Simulation summary

## IrLi2Br2Cl4 (space group P-1, triclinic)
r²SCAN+D3(BJ) results
average distance from Br to its 3 nearest neighbors: 2.625 angstrom

## Al8Mo3 (space group C2/m, monoclinic), (100) face, 9.0 Å film
HSE06 results
calculated VBM–CBM gap: 0.0 eV

## Ag3Ti2 (space group P4/nmm, tetragonal)
HSE06 results
calculated VBM–CBM gap: 0.0 eV

## CoCuSi (space group P-62m, hexagonal)
PBEsol results
volume: 11 Å^3/atom

## CdMgTe2 (space group R3m, rhombohedral)
HSE12 results
calculated Eg^dir: 2.357 eV

## Cs4N6BrCl (space group Cmmm, orthorhombic)
HSE06 results
formation energy from the elements: -0.7 eV atom⁻¹

## Ni2YLa2B2N3 (space group I4/mmm, tetragonal), carbon at the nitrogen position (C_N) (next to 1 B), 1 in 15
PBEsol results
energy of substitution: 2.7 eV

## Ir3Zr2Mg (space group P4/mmm, tetragonal), ruthenium at the iridium position (Ru_Ir) (next to 6 Ir, 4 Mg and 4 Zr), 1 in 12
optB88-vdW results
remark: doubtful: it includes the strain energy of another functional's geometry
energy of substitution: 0.5 eV

## Fr2ScInCl6 (space group Fm-3m)
PET-MAD-S 1.6 (machine-learned potential) results
remark: without LO-TO splitting
highest optical phonon frequency at Γ: 271 cm^-1

## CrMo2VN4 (space group P3m1, trigonal)
MACE-MPA-0 (machine-learned potential) results
volume: 9 Å^3/atom

## Rh6WV (space group P-6m2, hexagonal), neutral interstitial carbon atom (C_i), 24-atom cell
PBEsol results
D(E) averaged from about 0.4 eV below to about 0.4 eV above EF: 0.744 states/eV per atom

## Rb2CuAuI4Br2 (space group Fmmm)
PBEsol results
harmonic average of the effective mass of holes over crystal directions: 0.214 mₑ

## Ga2In5P3As4 (space group Cm, monoclinic), neutral missing arsenic atom (v_As) (site 2 of 4), 42-atom cell
HSE06 results
remark: doubtful
total magnetic moment per cell: 0.500 Bohr magnetons
largest local spin magnetic moment μ_spin: 0.089 Bohr magnetons

## La2Sr, (110) thin film, about 8 Å thick
PBEsol results
D(E) averaged from about 0.2 eV below to about 0.2 eV above EF: 1.643 states/eV per atom

## Al2CaTe4, (100) thin film, about 12 Å thick (on the ordered crystal's own axes), with Se for the outermost Te
HSE06 results
ionization potential (IP): 6.1 eV

## Bi2NiAu (space group P-3m1, trigonal), neutral gold antisite on the nickel site (Au_Ni), 36-atom cell
LDA results
remark: doubtful
D(E) averaged from about 0.4 eV below to about 0.4 eV above EF: 0.475 states/eV per atom